* monoclinic La2W3O12 (lanthanum(III) tungstate) in C2/c: DFT-HSE06 theoretical least direct gap 5.43 eV, theoretical band gap with spin-orbit coupling 5.33 eV, theoretical least direct gap with spin-orbit coupling 5.41 eV
* monoclinic CmBrCl2 in Pm: r2SCAN+rVV10 theoretical least direct gap 3.58 eV
* rhombohedral Cs1 F1 Pb1 Se1 in R-3m: DFT-HSE06 theoretical least direct gap 2.57 eV, theoretical band gap with spin-orbit coupling 1.54 eV, theoretical least direct gap with spin-orbit coupling 1.72 eV
* triclinic C14H14BrF3O2 in P-1: DFT-HSE06 theoretical least direct gap 4.82 eV, theoretical band gap with spin-orbit coupling 4.78 eV
* orthorhombic Li1 N7 P4 in Pmn2_1: DFT-HSE06 theoretical least direct gap 5.84 eV, theoretical band gap with spin-orbit coupling 5.72 eV
* triclinic O8 P2 Sr1 Zr1 in P-1: DFT-HSE06 theoretical least direct gap 6.16 eV, theoretical band gap with spin-orbit coupling 6.09 eV
* orthorhombic Ca5 Sb4 in Cmce: r2SCAN+rVV10 theoretical least direct gap 0.51 eV, theoretical band gap with spin-orbit coupling 0.00 eV
* monoclinic GaSe (gallium(II) selenide) in C2/m: DFT-HSE06 theoretical least direct gap 2.24 eV, theoretical band gap with spin-orbit coupling 1.45 eV [measured: GaSe (phase not stated): smallest direct gap = 2.13 eV (single crystal, 10 K, direct, at zone centre, n=1 exciton energy plus binding energy, excitonic reflection spectrum), band gap = 2.03 eV]
* triclinic As2 Co1 Cu2 O8 in P-1: DFT-HSE06 theoretical least direct gap 3.56 eV
* monoclinic Ge1 Ni1 Se3 in C2/m: DFT-HSE06 theoretical least direct gap 1.81 eV, theoretical band gap with spin-orbit coupling 1.78 eV
* tetragonal Ge1 O8 Zr3 in I-42m: GW (G0W0@r2SCAN) theoretical least direct gap 6.36 eV, quasiparticle weight at valence top 0.77, quasiparticle weight at conduction bottom 0.81, theoretical band gap with spin-orbit coupling 6.15 eV, theoretical least direct gap with spin-orbit coupling 6.34 eV
* Li2Mo4O13 in P-1: DFT-r2SCAN theoretical least direct gap 2.60 eV
* monoclinic Li1 Na4 O6 Re1 in C2/m: DFT-HSE06 theoretical least direct gap 3.58 eV, theoretical band gap with spin-orbit coupling 3.51 eV, theoretical least direct gap with spin-orbit coupling 3.51 eV
* orthorhombic Cs1 Pt1 S2 in Cmcm: DFT-HSE06 theoretical least direct gap 0.82 eV
* monoclinic Cs1 K3 Sn2 Zn2 in Pm: DFT-HSE06 theoretical least direct gap 0.83 eV, theoretical band gap with spin-orbit coupling 0.68 eV, theoretical least direct gap with spin-orbit coupling 0.84 eV
* rhombohedral Au1 F1 O1 in R-3: DFT-HSE06 theoretical least direct gap 3.34 eV, theoretical band gap with spin-orbit coupling 3.24 eV, theoretical least direct gap with spin-orbit coupling 3.32 eV